DFT results

Task: estimate the PBEsol ΔSCF on r2SCAN+rVV10 geometries result for a C atom (bonded to 2 H, N and C; one of 4 alike) of intact adsorbed Zr(NEtMe)4 on hydroxylated (0001) surface of α-Al2O3 with a bridging OH density of 15.3 nm⁻² (adsorbed at an areal density of 0.73/nm²) (remark: not checked against measurements).
Answer: core-level C 1s binding-energy shift (relative to C bonded to 2 H, N and C in gaseous Zr(NEtMe)4) -1.01 eV

Task: estimate the HSE06 ΔSCF on r2SCAN+rVV10 geometries result for a C atom (in C2F3O2; bonded to 2 O and C) of reacted CF3COOH (split into C2F3O2 (on Hf) and H (on O)) on hydroxyl-covered monoclinic HfO2(-111) with OH densities of 2.3 nm⁻² (terminal) and 2.3 nm⁻² (bridging) (adsorbed at an areal density of 0.76/nm²) (remark: not checked against measurements; other products may be lower; less sure, as electrons probably drifted into a level that the hole pulls down).
Answer: chemical shift ΔEb of the carbon 1s binding energy relative to carbon bonded to 2 oxygen atoms and to carbon in CF3COOH vapour -1.97 eV

Task: estimate the RPBE ΔSCF on r2SCAN+rVV10 geometries result for a C atom (in C3H7ClSi; bonded to 3 H and C) of reacted Si(nPr)Cl3 (split into C3H7ClSi (on O and Ru) and 2 × Cl (on Ru)) on Ru(0001) slab with an ordered (2×2) overlayer of O adatoms in threefold hcp positions (¼ monolayer) (adsorbed at an areal density of 0.99/nm²) (remark: not checked against measurements; other products may be lower; the hole is probably overscreened in this small cell; a charge-transfer final state, so the main line may lie higher).
Answer: core-level C 1s binding-energy shift (relative to C bonded to 3 H and C in gaseous Si(nPr)Cl3, after adding the adsorbate-free surface's work function) -0.88 eV

Q: What does HSE06 ΔSCF on r2SCAN+rVV10 geometries give for a C atom (in C3H8ClOSi; bonded to 2 H and 2 C) of the adsorbed product of the step O-Si(nPr)Cl2* + H2O → O-Si(nPr)Cl(OH)* + HCl (earlier: Si(nPr)Cl3 binds at O-H and loses Cl as HCl) on α-cristobalite SiO2(101) with 4.9 single silanols per nm² (coverage 0.61 per nm²) (remark: not checked against measurements; the product may have lower forms)?
A: The core-level C 1s binding-energy shift (relative to C bonded to 2 H and 2 C in gaseous Si(nPr)Cl3) is -0.72 eV.